## SbSe2 (P-3m1, no. 164)
DFT (LDA) results
remark: doubtful: it includes the strain energy of another functional's geometry
formation enthalpy: -0.14 eV per atom